Simulation summary

Y₃Sc₅C₂N₂S₄ (Cm) / HSE06 / calculated band gap 0.0 eV
PtNi₄ (I4/m) / PBEsol / calculated band gap 0.0 eV